Simulation summary

* SiH2Cl adsorbed on Ni-terminated δ-Ni2Si(100) (axes b < a < c) precovered with 5.7 CO per nm², 1.05 nm² cell: r2SCAN+rVV10//rev-vdW-DF2 (remark: the same calculation in rev-vdW-DF2 missed its lab check on clean surfaces; the layer rearranges into a higher form than its reference, and a lower one may exist) E_form (ref. SiH4(g), HCl(g), H2(g)) -2.23 eV, ΔE_ads relative to the clean surface (positive = weaker adsorption) 0.84 eV
* hafnium(IV) carbide (Fm-3m), vacancy-mediated migration of rhenium, substitutional on the Hf site, paired with a Hf vacancy, chemical potentials limited by the elemental phases or spontaneous vacancy formation, competing compounds neglected: PBEsol on r2SCAN geometries (remark: the same calculation in r2SCAN missed its lab check; a lower path may be missing; diffusion in real samples may be far faster) activation energy for diffusion including vacancy formation in the hafnium-rich limit 12.44 eV, activation energy for diffusion including vacancy formation in the carbon-rich limit 11.23 eV
* wurtzite gallium mononitride, magnesium–arsenic complex (MgGa–AsN), charge 0, spin 1/2, about C3v symmetry, nucleus: Ga with 3 N at 1.92 to 1.94 Å and 1 As at 2.29 Å, 2.29 Å from the atom with the most spin, mean of 3 alike: HSE06 ⁶⁹Ga quadrupolar coupling constant CQ 13.4 MHz, quadrupole asymmetry parameter 0.81, Voronoi spin population of the atom 0.015 electrons, site-projected net spin of s character (PAW sphere) -0.002 electrons, spin-up minus spin-down p occupation in the atom's PAW sphere 0.003 electrons, d-orbital spin population in the atom's PAW sphere 0.005 electrons
* potassium metatantalate (Pm-3m), cubic perovskite-type, shear loading on the (001)[110] system, other σij = 0: PBEsol (remark: past the first instability in r2SCAN) τ_true(γ = 28%) 29.0 GPa, τ_true(γ = 31.5%) 32.4 GPa, τ_true(γ = 35%) 35.2 GPa, τ_true(γ = 38.5%) 37.1 GPa, τ_true(γ = 42%) 37.9 GPa, τ_true(γ = 45.5%) 37.6 GPa
* amorphous Ga-Zn-O with Ga:Zn = 1:1, O atom (neighbours Ga at 1.83 Å (which has 4 O), Zn at 1.89 Å (4 O), Ga at 1.90 Å (5 O)), defect-free, melt-quenched sample 4, broadened by 1 eV, energy scale aligned to the experimental peak of ZnO: LAK with a full core hole on r2SCAN geometries (remark: such values missed their lab check; a learned potential made the glass) O K-edge XAS peak position (5th of 5 peaks) 545.4 eV
* reaction Al(N(CH3)2)(Me-amd)* → Al(Me-amd)* + N(CH3)2* on Al-terminated NiAl(100), Me-amd: N,N'-dimethylacetamidinate: r2SCAN+rVV10//rev-vdW-DF2 (remark: this method puts whole depositions too far uphill) reaction energy E_rxn, non-interacting separate adsorbates -0.14 eV
* bare CoSi2(111), ending in a Si-Co-Si trilayer, ordered monolayer of the amine C4H11N (R-NH2 → RNH2*, R = butyl), 3.28 molecules per nm², 2 per cell: optB88-vdW on rev-vdW-DF2 geometries (remark: this kind of calculation missed its lab check; such changes were mostly too negative; noisy by about 0.05 eV; not every molecule is bonded to the surface) work function shift relative to the uncoated surface -2.15 eV
* MoF6→Si2Cl6→H2 thermal ALD of MoSi2 on Mo/Si-terminated tetragonal MoSi2 (110), doses: 10 Pa for 2 s then 100 Pa for 10 s then 100 Pa for 10 s, with 5 s purges: a mean-field microkinetic model on RPBE//rev-vdW-DF2 (worse than guessing on published processes) (remark: this model missed its lab check; some by-products' volatility is assumed; saturation is unsure, as dense layers rebuild the surface; self-limited growth) net Mo atom uptake per ALD cycle at 100 °C 0.25 atoms/nm², net Si atom uptake per ALD cycle at 100 °C 0.49 atoms/nm²
* nitrogen interstitial close to the amorphous Al2O3/amorphous InGa3Zn2O8 interface, 0.7 Å into the amorphous InGa3Zn2O8 from interface 2, bonded to 1 In + 2 O at charge +3, bonded to 1 Ga + 1 O + 2 Zn at charge -1: HSE06 (remark: one site in one model; the glass itself may hold the carrier; includes a wider rearrangement of the stack; this method missed its lab check; includes rebonding) vertical CTL (0 → +1) referenced to the VBM of a-InGa3Zn2O8 0.61 eV, reorganisation energy released in charge state +1 after vertical charge transition from 0 1.74 eV, mass-weighted structural difference between the equilibrium geometries in charge states +1 and 0 12.0 amu^½ Å
* wurtzite AlN with Ga on 12.5% of the cation sites and Lu on 12.5% of the cation sites, stress-free, one quasi-random Al36Ga6Lu6N48 cell, uniform polarization reversal through the layered hexagonal structure: HSE06 on r2SCAN+rVV10 geometries theoretical energy band gap (at the transition state) 3.73 eV
* clean Si(100)-p(2×2) asymmetric-dimer surface after addition of 10.2 Cl/nm², one impact of a neutral 25 eV H atom, at normal incidence onto a 0 K slab, aimed 0.1 Å from the highest Si, flight line 1.85 Å from Cl (height 1.0 Å above the top) and 0.10 Å from Si (at the top): r2SCAN molecular dynamics (remark: not checked against measurements; the pseudopotentials make the closest collision's repulsion too low; one trajectory, not a mean) residual broken-bond count in the slab 0.00
* gaseous WF5(SMe), name: pentafluoro(methanethiolato)tungsten: G0W0@ωB97X-D3(BJ)//ωB97X-D3(BJ) (remark: not checked against measurements) ionisation energy of occupied level 19, counted from the highest, degenerate levels grouped 25.2 eV, ionisation energy of occupied level 20, counted from the highest, degenerate levels grouped 36.4 eV, ionisation energy of occupied level 21, counted from the highest, degenerate levels grouped 37.4 eV
* a-InGaZnO (In:Ga:Zn = 5:1:3), In atom (bonded to 5 O and 1 H; to 6 O without the defect; 2.03 Å from the defect) at an O vacancy holding one H (charge -1; as H on metal; the missing O was bonded to 4 In; nearest metals In at 1.8 Å, In at 1.9 Å, In at 2.1 Å, In at 2.8 Å and Ga at 3.7 Å): r²SCAN (remark: not checked against measurements; a learned potential made the glass; it may ionize in a larger cell; metals trap two of the electrons, and in HSE06 such forms are almost never as stable as charge +1; without the cell's charged background, about 0.2 eV higher per unit of positive charge; with the core hole its sign may differ) ΔEB(In 1s, initial state) with respect to the pristine-film In average 0.04 eV, In 1s BE shift (initial state only, same atom, defective minus pristine) 0.48 eV
* the reactant complex of the gas-phase abstraction RuH2(PF3)4 + Cl → RuH(PF3)4 + HCl, doublet: ωB97X-D3(BJ) net spin population (α − β) on the first reactant moiety 0.63
* one N atom on free-standing monolayer h-BN with a four-atom hole (one N and its three neighbours): rev-vdW-DF2 on r2SCAN+rVV10 geometries (remark: barely checked against measurements) adsorption energy at the most favorable site (isolated-atom reference, positive if exothermic) 7.33 eV, energy relative to ½ N2, at its deepest site -2.22 eV, energy of the most stable site referenced to the pristine-sheet adatom -6.82 eV
* an O vacancy near the interface of amorphous HfO2 on amorphous InGaZnO4, 2.0 Å into the amorphous InGaZnO4 from interface 2: HSE06 (remark: one site in one model; one charge is only metastable; the glass itself may hold the carrier; a nearby site is lower; a lower state of another sort isn't counted; a lower structure may be missing; this method missed its lab check) thermodynamic transition level ε(+2/0) relative to the valence band maximum of amorphous InGaZnO4 3.01 eV
* wurtzite aluminium nitride (P63mc), gallium–carbon complex (GaAl–CN), ground-state structure at each charge state q: HSE06 (remark: not checked against measurements) (0/+) level relative to the valence band maximum 0.69 eV, dε(+1/0)/dP, referenced to the VBM -4 meV/GPa, rate of change with pressure of EC − ET for the (+1/0) level 48 meV/GPa
* Y2O3 glass, reaction Y-O + HBr → Y-Br + H-O of one molecule with one Y-O bond, at one representative 2.21 Å Y–O bond, attacked Y coordinated by 6 O, leaving O by 4 Y at 100°, 104° and 123° to that bond: r2SCAN+rVV10 (remark: this method missed its lab check on reaction energies; a learned potential made the glass; other bonds change too; the search is unsure in glasses with a metal; the molecule falls apart with no barrier; the attacked bond doesn't fully break) ΔG_rxn (25 °C, each gas at 1 bar) 0.35 eV, ΔG_rxn (400 °C, each gas at 1 bar) 0.97 eV, ΔG_rxn (900 °C, each gas at 1 bar) 1.77 eV
* reaction Cu(hfac)(vtms)* → Cu(CF3C(O)CC(CF3)O)(vtms)* + H* on Al-terminated θ-CuAl2(001) precovered with 5.5 C2H5 per nm², 1.83 nm² cell, hfac: hexafluoroacetylacetonate, vtms: vinyltrimethylsilane, SiC5H12: r2SCAN+rVV10//rev-vdW-DF2 (remark: the same calculation in rev-vdW-DF2 missed its lab check on clean surfaces' barriers; the surface itself rearranges; the layer rearranges into a higher form than its reference, and a lower one may exist; any barrier to entering the layer is left out) TS energy vs. gas-phase reactant 1.87 eV
* amorphous In-Ga oxide (In:Ga = 1:5), Ga atom (bonded to 6 O at 1.88 to 2.24 Å), defect-free, quenched sample 8: HSE06 on r2SCAN geometries (remark: such values missed their lab check; a learned potential made the glass) nuclear quadrupole coupling constant C_Q of ⁷¹Ga -23.6 MHz
* amorphous In-Zn oxide (In:Zn = 1:1), O atom (bonded to 2 In and 2 Zn at 1.96 to 2.23 Å), defect-free, quenched sample 6: r²SCAN (remark: such values missed their lab check; a learned potential made the glass; the sign means little, as η is near 1) C_Q(¹⁷O) 1.71 MHz, η (EFG) 0.98
* Zn_2 cluster on a 1T-PtSe2 monolayer, lowest-energy structure lying parallel to the surface: r2SCAN+rVV10 shortest intracluster Zn–Zn distance 2.54 Å, d_min(Se_surf) 2.72 Å, Q_Bader of the cluster 0.53 e, sum of the Hirshfeld spin moments of the cluster atoms 0.0 μB, energy to detach the cluster from the support with its shape held frozen (positive if bound) 0.96 eV
* diffusion of the pair of substitutional Ru and a vacancy on Ni sites along the (011) twin boundary in MnP-type NiSi: RPBE (remark: not checked against measurements) E_seg relative to the same defect in bulk NiSi (negative = bound) -0.26 eV
* tantalum(IV) carbide (Fm-3m), freestanding 1.79 nm (100) film, 8-atomic-layer film with current flowing along [001] at 300 K: PBEsol on rescaled r2SCAN geometries (remark: not checked against measurements) ballistic-limit G/W 21.9 G₀/nm, ballistic conductance per unit area 0.954 ×10¹⁵ S/m², conductance per unit cross section relative to bulk in the ballistic limit 1.00, bulk-normalized conductivity (CRTA, same τ as bulk) 0.828